Simulation summary

RPBE run on self-diffusion along the Σ9 (221)[1-10] symmetric tilt GB in fcc Ag (remark: the same calculation in r2SCAN missed its lab check) finished: Ag vacancy formation energy = 0.42 eV, silver self-interstitial formation energy = 0.72 eV